Calculated properties

Ge2MoSi2W (I4_1md, #109) | PBEsol | D(E) averaged from about 0.4 eV below to about 0.4 eV above E_F 0.181 states/eV per atom | alloy formation enthalpy from the I4mm parent compounds WGeSi and MoGeSi -1.700 meV/atom
Sb4SeTe5 (P2/m), sheet, 1 layer | r2SCAN+D3(BJ) | E_f -0.10 eV/atom
MoReS4 (Pm, #6), 2D sheet, 2 layers | r2SCAN+D3(BJ) | mean nearest-neighbour (NN) spacing 2.382 angstrom | out-of-plane distance between the outermost atoms 9.372 angstrom | average spacing between adjacent layers 6.145 angstrom
PtS4Se4Sn2Zr, neutral Sn_Se (next to 2 Sn and 1 Zr) in a sheet, 36-atom cell | r²SCAN (remark: doubtful) | work function Φ 4.93 eV
β-brass (CuZn) (Pm-3m), (110) surface, 12.5 Å film | LDA | work function Φ 4.73 eV
CoCu (P-6m2, #187), (11-20) facet, 4.9 Å film | PBE | magnetic moment 0.88 μB/atom
GeSiO4 (C2221), (110) surface, 10.2 Å film | HSE06@PBE | valence band maximum below the vacuum level 9.71 eV
C6NbTa5 (P2/m, #10) | TPSS (remark: doubtful: it includes the strain energy of another functional's geometry) | E_f -0.68 eV/atom
Ge2O6Sn (C2/c, #15), (001) facet, 10.6 Å film | HSE06@PBE | conduction band minimum below the vacuum level 5.68 eV
AsGa6P5 (Cm, #8), neutral V_Ga (site 6 of 6), 36-atom cell | HSE03 (remark: doubtful: the step to a band edge, which was taken from another method's bands, may not hold here) | calculated widest DOS gap near the Fermi level E_F 0.365 eV | calculated highest occupied to lowest unoccupied eigenvalue gap 0.000 eV
YCl (R-3m) | PBE+D3(BJ) | lattice parameter a 3.683 angstrom | c 27.96 angstrom | theoretical density 3.772 g/cm^3 | mean nearest-neighbour (NN) spacing 2.759 angstrom | average spacing between adjacent layers 9.320 angstrom
alpha-quartz O2Si, (0001) facet, 7.4 Å film | PBE | mean nearest-neighbour (NN) spacing 1.592 angstrom | slab thickness between the outermost nuclei 6.664 angstrom | shortest interatomic distance 1.526 angstrom
PtSi2Zr (Pmn2_1, #31), Ir_Pt, 1 in 8 | r²SCAN | D(E) averaged from about 0.4 eV below to about 0.4 eV above E_F 0.314 states/eV per atom
AlInN3Sc (P3m1, #156), neutral V_Al, 24-atom cell | revPBE (remark: doubtful: the moment doesn't fit the electron count, so bands are partly filled on this k-mesh) | calculated widest DOS gap near the Fermi level E_F 1.481 eV | calculated highest occupied to lowest unoccupied eigenvalue gap 0.000 eV
HfN3Zr2 (P-3m1, #164) | PBEsol | E_f -1.97 eV/atom
γ-TiAl (P4/mmm), (110) surface, 14.0 Å film | PBE | surface formation energy 1.65 J/m^2
GeC (C2) | GFN1-xTB (tight binding) | D(E) averaged from about 0.4 eV below to about 0.4 eV above E_F 0.300 states/eV per atom
MgN2Sn (R3m, #160), (11-20) facet, 10.1 Å film | LDA | surface formation energy 1.59 J/m^2
Cd3Mg2O6Zn (Cm, #8) | PBEsol | effective mass of electrons 0.17 m_0
GaSc3N4 (P-43m), neutral Sc vacancy, 32-atom cell, from the pure elements | SevenNet-l3i5+D3(BJ) (machine-learned potential) | formation enthalpy 9.33 eV
Si7Sn (P-43m, #215), neutral V_Si (next to 4 Si), 32-atom cell, Sn-rich | r²SCAN | formation enthalpy 3.07 eV
WAl5 (P6322) | LDA | D(E) averaged from about 0.4 eV below to about 0.4 eV above E_F 0.196 states/eV per atom
AuNi2Sn (Fm-3m, #225), (110) facet, 6.5 Å film | PBEsol | D(E) averaged from about 0.2 eV below to about 0.2 eV above E_F 0.624 states/eV per atom
3R-MoS2, 2D sheet, 1 layer | HSE06@PBE (remark: doubtful: the step to a band edge, which was taken from another method's bands, may not hold here) | calculated energy band gap 2.44 eV
AlAs2Ga2Sb (P3m1, #156) | LDA (remark: doubtful: it includes the strain energy of another functional's geometry) | E_f -0.26 eV/atom
Bi2O2S (I4/mmm, #139), (101) facet, 11.1 Å film | PBE | surface formation energy 0.28 J/m^2
wurtzite InSb (P63mc), (10-10) surface, 8.0 Å film | PBEsol | valence band maximum below the vacuum level 4.60 eV; vs experiment: InSb (F-43m): ionisation energy 4.77 eV
CoNi3Si4Zr2 (C222, #21) | r²SCAN | E_f -0.83 eV/atom
Al4Ni (R-3m, #166) | LDA | D(E) averaged from about 0.2 eV below to about 0.2 eV above E_F 0.385 states/eV per atom
vacancy-ordered double perovskite Cs2SnCl6 (Fm-3m), (111) surface, 12.4 Å film | r²SCAN | surface formation energy 0.08 J/m^2
MgSe2Zn (P3m1, #156) | PBEsol | calculated minimum direct band gap 1.581 eV
AsBeGeP (Pm, #6) | r²SCAN | calculated energy band gap 0.00 eV